Calculated properties

compound; symmetry; system; functional; remark; result
bond-breaking step CH₃CH(CH₃)OH* → CH₃C(CH₃)OH* + hydrogen adatom on ruthenium (0001) with a preadsorbed CH₂CHCH₂ density of 2.9 nm⁻²; -; cell cross-section 1.02 nm^2; harmonic transition-state theory on r2SCAN+rVV10//rev-vdW-DF2; "the same calculation in rev-vdW-DF2 missed its lab check on clean surfaces' barriers; may be too fast, as any rise to the separated fragments isn't counted"; "log10 of the forward rate constant in s⁻¹ (200 °C) 3.6; log10 of the forward rate constant in s⁻¹ (300 °C) 5.1; log10 of the forward rate constant in s⁻¹ (400 °C) 6.1"
alpha-cristobalite SiO₂ (101) surface carrying 4.9 × 10¹⁴ single silanols/cm²; -; "band of the bend of OH bonded to Si (the higher in wavenumber of 2 such; one mode per cell) at the reacting site after the step O-Hf(C5H5)(OH)2* + H2O → O-Hf(OH)3* + CpH (earlier: HfCp(NMe2)3 binds at O-H and loses NMe2 as HNMe2, then H2O replaces the grafted group's NMe2 with OH, releasing HNMe2 (twice)), supercell cross-section 1.6 nm²"; rev-vdW-DF2; "such values missed their lab check in r2SCAN+rVV10; the product may have lower forms"; harmonic wavenumber 1103 cm-1
monoclinic hafnia; P2₁/c; O vacancy defect paired with a Ba substitutional on Hf, O site in a shell of 3 Hf, mean radius 2.08 Å, charge states +2 and +1 with net moments of 0 μB and 1 μB respectively; r²SCAN; "one charge is never the lowest (negative U); from an extrapolated curve; such values missed their lab check"; "relaxation energy (charge +2, from the geometry of charge +1) 3.40 eV; relaxation energy (charge +1, from the geometry of charge +2) 4.22 eV"
reduced-density amorphous InGaZnO₄ (ρ = 5.53 g cm⁻³); -; O atom (neighbours Ga at 1.88 Å (which has 4 O), Ga at 1.98 Å (4 O), In at 2.04 Å (5 O)), non-defective cell, melt-quench realization 6, spectrum broadened by 1 eV, photon energies calibrated using the experimental ZnO peak; r2SCAN with a full core hole; "such values missed their lab check; a learned potential made the glass"; "onset of the O K-edge absorption (where the cross-section reaches 0.25 Mb) 531.70 eV; centroid of the O K-edge absorption (over 528 to 548 eV) 538.67 eV; peak energy of the O K-edge absorption (1st of 3 peaks) 534.4 eV; peak energy of the O K-edge absorption (2nd of 3 peaks) 538.1 eV; peak energy of the O K-edge absorption (3rd of 3 peaks) 545.3 eV"
Sn(CH₃)₂(NH₂)₂ + NH₃ → Sn(CH₃)(NH₂)₃ + CH₄ (gas-phase protonolysis); -; -; PW6B95-D3(BJ)//ωB97X-D3(BJ); the same calculation in ωB97M-V missed its lab check on activation energies; activation enthalpy at 298 K (from separated reactants, singlet path) 155.8 kJ/mol
cubic CoSi₂ (cobalt disilicide); Fm-3m; cleavage through a sheet of W on Co sites in the (111) plane, fluorite-type structure, 2.05 W per nm² (1 per 4 primitive surface cells), charge-neutral cell, cleaved between atomic planes 1.53 Å apart, Si-terminated on both sides; r²SCAN; -; "traction (at a rigid opening of 0.25 Å) 25.7 GPa; traction (at a rigid opening of 0.45 Å) 29.4 GPa; traction (at a rigid opening of 0.65 Å) 26.5 GPa; traction (at a rigid opening of 0.9 Å) 20.1 GPa; traction (at a rigid opening of 1.4 Å) 8.85 GPa; traction (at a rigid opening of 2.2 Å) 2.60 GPa"
bare AlN(10-10); -; Co atom (bonded to 7 C, and to Al of the surface) of intact adsorbed CoCp(CO)2, coverage 1.08 per nm²; r2SCAN ΔSCF on r2SCAN+rVV10 geometries; "its lab check passed, but had no case like this; its calibration, in a metal, may not carry over; less sure for a transition metal in a compound"; core-level Co 2p3/2 binding energy (from the vacuum level of the adsorbate-free surface, calibrated to one measured line) 785.62 eV
reactant complex (RC) for the insertion reaction MoBr₄ + SiF₂ → Mo(SiBrF₂)Br₃ in the gas phase; -; triplet spin state; ωB97X-D3(BJ); -; "entropy at 298 K and 1 bar relative to the separated reactants -146.8 J/(mol K); Mo-F distance (additional bond between the two reactants) 2.30 Å; Mo-F Mayer bond order (additional bond between the two reactants) 0.20; total Hirshfeld charge on the first reactant's atoms 0.05 e; net spin population on the first reactant's atoms 1.96"